| compound | space group | system | functional | remark | result |
|---|---|---|---|---|---|
| (0001) surface of ruthenium with every fcc hollow occupied by one hydrogen atom | - | N atom (in C12H33HfN4, which has no bond to the surface; bonded to H, 2 C and Hf) of reacted Hf(NEtMe)4 (turned into C12H33HfN4 (with H from the slab, with no bond to the surface)), coverage 0.63 per nm² | PBEsol ΔSCF on r²SCAN+rVV10 geometries | its lab check passed, but had no case like this; other products may be lower; the hole is probably overscreened in this small cell | core-level N 1s binding energy (from the Fermi level, calibrated to one measured line) 400.49 eV |
| non-crystalline In–Ga–Zn oxide with [In]:[Ga]:[Zn] = 1:4:1 | - | Zn atom (neighbours O at 1.99, 2.07, 2.11 and 2.49 Å; H at 1.72 Å; nearest metal Ga at 2.93 Å; 1.72 Å from the defect) at an O vacancy holding two H (charge +2; as one H on metal and a hydroxyl; the missing O was bonded to 1 In, 1 Ga and 1 Zn; nearest metals Ga at 2.1 Å, Zn at 2.2 Å, In at 2.7 Å, Ga at 2.8 Å and Zn at 3.1 Å) | r2SCAN | such values missed their lab check; a learned potential made the glass | quadrupole coupling C_Q of ⁶⁷Zn 20.9 MHz; field-gradient asymmetry η 0.78 |
| NO* on Al/Ru-terminated RuAl(110) | - | 1.01 nm² cell | optB88-vdW//rev-vdW-DF2 | not checked against measurements | mean adsorption energy per adsorbate (negative if bound) (13.8 per nm²) -1.95 eV |
| ZrSi2 | Cmcm, no. 63 | Os impurity, rich limits set by the pure elements or spontaneous vacancies, ignoring other compounds | r2SCAN | not checked against measurements | equilibrium activation energy of diffusion as an interstitial, from its most stable site (Zr-rich) 3.91 eV; equilibrium activation energy of diffusion as an interstitial, from its most stable site (Si-rich) 3.91 eV |
| reaction Rh(acac)(cod)* + O* → Rh(cod)* + CH3C(O)2CHC(CH3)O* on Rh(211) | - | acac: acetylacetonate, cod: 1,5-cyclooctadiene | harmonic transition-state theory on rev-vdW-DF2 | this method missed its lab check on barriers; the path may rise further; a lower path, on which other bonds change too, may exist; the barrier may be far too high, as the path may not begin at the reactant's lowest pose; only an estimate, as no saddle converged | log10 of the forward rate constant in s⁻¹ (200 °C, per site at unit coverages) -7.8; log10 of the forward rate constant in s⁻¹ (300 °C, per site at unit coverages) -4.4; log10 of the forward rate constant in s⁻¹ (400 °C, per site at unit coverages) -2.0; log10 of the backward rate constant in s⁻¹ (300 °C, per site at unit coverages) -2.8 |
| the reaction Al(acac)(CH3)* → Al(CH3)* + acac* on Al-terminated NiAl(100) | - | acac: acetylacetonate | harmonic transition-state theory on RPBE//rev-vdW-DF2 | - | log10 of the forward rate constant in s⁻¹ (200 °C) 6.2; log10 of the forward rate constant in s⁻¹ (300 °C) 7.6; log10 of the forward rate constant in s⁻¹ (400 °C) 8.5; log10 of the backward rate constant in s⁻¹ (300 °C, per site at unit coverages) 5.4 |
| α-cristobalite SiO2(101) with 4.9 NH2 per nm² | - | reaction N-H* + SiH(NMe2)3 → N-SiH(NMe2)2* + HNMe2 (first ligand exchange), 1.63 nm² cell | transition-state theory on rev-vdW-DF2//r²SCAN+rVV10 | r2SCAN+rVV10 missed its lab check on barriers; the surface is metastable, as it has a lower form | log10 of the rate constant of crossing the barrier in s⁻¹ (from the adsorbed state, 100 °C) -6.7; log10 of the rate constant of crossing the barrier in s⁻¹ (from the adsorbed state, 200 °C) -2.8; log10 of the rate constant of crossing the barrier in s⁻¹ (from the adsorbed state, 300 °C) -0.2; log10 of the rate constant of crossing the barrier in s⁻¹ (from the adsorbed state, 400 °C) 1.5 |
| a-ZrO2 on a-Al2O3 | - | Al atom (bonded to 5 O at 1.81 to 2.05 Å; 1.8 Å from the defect's centre; 1.7 Å into the amorphous Al2O3 from the interface) at an O vacancy (charge +1; spin moment 1 μB; 0.1 Å into the amorphous Al2O3 from the interface) in a stack | HSE06 | one small model of the interface; atoms move off their sites; the defect has rebonded away from its first site | intrinsic-atomic-orbital (IAO) charge of Al (ground state) 1.27 e |
| wet-etch step in which H3PO4 in water breaks the Ta-O bond of the Ta2O5 cluster model TaO(OH)2-OTaO(OH)2 | - | no further explicit waters, etchant at 1 mol/L, an alternative to the lowest path found, a path on which the metal first binds the new group | ωB97M-V/SMD//B3LYP-D4 | this method missed its lab check; the metal has fewer neighbors than in many solids, so may react far more easily than its film; the metal may hold too few waters; ωB97M-V's barriers on metals are below measured ones; forms with a further bridge, which can be much lower, were left out | Gibbs energy barrier at 25 °C (largest rise from the reactants or any minimum reached first) 77.5 kJ/mol |
| corundum (Al2O3) | - | complex of a H interstitial and F at the O position, net spin 1 μB at charge +1 and 0 μB at charge 0 | DD-r²SCAN + one-dimensional multiphonon theory with HSE06 coupling | one charge is never the lowest (negative U); one vibration describes it poorly; other routes probably dominate; such values missed their lab check badly, and real capture can be far faster | direct multiphonon capture cross-section at 300 K (electron capture at charge +1) 5e-21 cm² |
| Cu(111) (clean surface) | - | surface Cu atom (bonded to H and 9 Cu; level with the adsorbate-free surface's top heavy atom; one of 6 alike) beside the adsorbed product of the step SiH3* → SiH2* + H* (earlier: SiH4 dissociates at its bond to H), coverage 1.14 per nm² | RPBE ΔSCF on r²SCAN+rVV10 geometries | its lab check passed, but had no case like this; the product may have lower forms | core-level Cu 2p3/2 binding energy (from the Fermi level, calibrated to one measured line) 932.68 eV; core-level Cu 2p3/2 binding-energy shift (relative to the substrate's own line) -0.13 eV |
| initially bare TiN(100), then modified (N replaced by 2 O: 2.8 per nm²) | - | recoil ejection of O from the surface, kick along the outward normal to the O atom, which has 1 O-Ti bond to the surface and is outermost, 0.71 nm² cell at 0 K | r2SCAN | not checked against measurements | frozen-atom removal energy (to take neutral O far away with every atom frozen) 7.45 eV |
| cubic GaAs | - | Cd at the Ga position, in its lowest form at each charge | r2SCAN | - | isotropic principal value of the elastic dipole (positive if it expands the crystal) (charge -1, Fermi level at the valence band top) 4.3 eV |
| a-InGaZnO4 with OH coverage of 6.9 nm⁻² | - | O atom (in C2H6GaO; bonded to H and Ga, and to Ga of the surface; donating an H bond to O) of the adsorbed product of the step O-GaEt2* + H2O → O-GaEt(OH)* + C2H6 (earlier: GaEt3 binds at O-H and loses Et as C2H6), coverage 0.86 per nm² | r²SCAN ΔSCF on r²SCAN+rVV10 geometries | not checked against measurements; one small patch, and a learned potential made the glass; the surface is metastable, as it has a lower form; the product may have lower forms | core-level O 1s binding-energy shift (relative to O bonded to 2 H in gaseous H2O) -3.59 eV; initial-state part of the O 1s shift (relative to O bonded to 2 H in gaseous H2O) -0.24 eV; final-state (screening) part of the O 1s shift (relative to O bonded to 2 H in gaseous H2O) -3.35 eV |
| rutile TiO2 codoped with 1 In_Ti and 1 Sb_Ti per 16 f.u. | - | lowest arrangement found, stress-free, space group P1, the ideal rutile cell's axes a ≤ b | r²SCAN+rVV10 | not checked against measurements; the rutile cell can't hold a distortion that may lower it; functionals disagree on whether it's polar; the cell is polar, so this may be a frozen ferroelectric's response; undoped rutile TiO2 comes out much too soft; includes local shifts around the defects | ionic polarization from formal charges 7.4 μC/cm² |
| reaction Ni(iPr-dad)2* → Ni(iPr-dad)* + iPr-dad* on Ni/Si-terminated NiSi(111) precovered with 7.8 Ni per nm² | - | 1.54 nm² cell, iPr-dad: 1,4-diisopropyl-1,4-diazabutadiene | optB88-vdW//rev-vdW-DF2 | the same calculation in rev-vdW-DF2 missed its lab check on clean surfaces' barriers; the clean surface's value is doubtful; DFT didn't follow the whole path; it binds differently on the clean surface | energy of the transition state less that on the clean surface, both relative to the gas -0.20 eV |
| adsorbed Ti atom on free-standing monolayer 2H-WS2 under 2% biaxial compressive strain | - | - | dielectric-dependent range-separated hybrid r²SCAN | the same atoms are lower as another defect; such values missed their lab check | transition level above valence band (+1/0) 1.84 eV; transition level below conduction band (+1/0) 1.28 eV; transition level relative to the vacuum level (+1/0) -4.51 eV; transition level above valence band (0/-1) 2.87 eV; transition level below conduction band (0/-1) 0.26 eV; transition level relative to the vacuum level (0/-1) -3.49 eV |
| gas-phase dissociative electron attachment e⁻ + Nb(O)H(OiPr)2 → NbO(OiPr)2⁻ + H | - | - | ωB97M-V//ωB97X-D3(BJ) | not checked against measurements | thermochemical threshold energy at 0 K 2.24 eV |
| a shorted capacitor of tetragonal (P4mm) PbZr0.5Ti0.5O3 (001) between TiN(001) electrodes | - | 17 cation planes thick, ending in (Zr,Ti)O2, ordered alloy, rock-salt TiN strained to fit the film, abrupt single-domain model | r²SCAN+rVV10 | not checked against measurements; the electrode is strained by up to 5.5%; carriers spilled into the film in r2SCAN+rVV10, so barriers and fields reflect a pinned band edge, not the interface | out-of-plane electric field in the film (negative if it opposes the polarization) -1.7 MV/cm |
| Zn replacing Al near the interface of an amorphous Al2O3 layer on amorphous InGaZnO4 | - | 2.0 Å into the amorphous Al2O3 from interface 2, at a site bonded to 4 O | HSE06 | one site in one model | net spin moment (charge state -1) 0.00 μB; length of the Zn atom's shortest bond, to O (charge state -1) 1.847 Å; intrinsic atomic orbital (IAO) charge of the Zn atom (charge state -1) 1.56 e |
| 4H-SiC | - | Pt at the Si position, 4H polytype, charge 0, spin 1, on the hexagonal site of Si, about Cs symmetry | r²SCAN on HSE06 geometries | the ground state is unsure | net spin on all the C atoms 1.09 electrons; net spin on all the Pt atoms 0.64 electrons; net spin on all the Si atoms 0.27 electrons |
| reaction Ni(iPr-amd)2(g) + 3 AlH3(N(CH3)3)(g) → NiAl3(s) + 2 CH3CH(CH3)NC(CH3)NC(CH3)CH3(g) + 3 N(CH3)3(g) + 11/2 H2(g) | - | iPr-amd: N,N'-diisopropylacetamidinate | r²SCAN+rVV10//rev-vdW-DF2 | this method missed its lab check, putting depositions too far uphill | electronic reaction energy -0.48 eV; reaction free energy with each gas at 1 bar (200 °C) -5.16 eV; reaction free energy with each gas at 1 bar (300 °C) -6.03 eV; reaction free energy with each gas at 1 bar (400 °C) -6.91 eV |
| gaseous NbF5(thf) | - | name: pentafluoro(tetrahydrofuran)niobium | binary-encounter-Bethe (BEB) theory on G0W0 levels//ωB97X-D3(BJ) | not checked against measurements | total electron-impact ionization cross section at 12 eV 0.0216 Å²; total electron-impact ionization cross section at 15 eV 0.675 Å²; total electron-impact ionization cross section at 20 eV 4.43 Å²; total electron-impact ionization cross section at 30 eV 11.3 Å²; total electron-impact ionization cross section at 50 eV 18.1 Å²; total electron-impact ionization cross section at 70 eV 20.6 Å² |
| hydroxylated monoclinic ZrO2(-111), with 4.5 bridging OH per nm² | - | surface O atom (bonded to 3 Zr, and to Zr of the adsorbate; 0.8 Å below the adsorbate-free surface's top heavy atom) beside the adsorbed product of the step O-Zr(C5H5)(NMe2)2* + O3 → O-Zr(C5H5)(NMe2)(NMeCH2-OOOH)* (earlier: ZrCp(NMe2)3 binds at O-H and loses NMe2 as HNMe2), coverage 0.75 per nm² | r²SCAN+rVV10 | the product may have lower forms | shortest bond length O-Zr 2.22 Å; longest bond length O-Zr 2.37 Å; bond length O-Zr (to the adsorbate) 2.17 Å |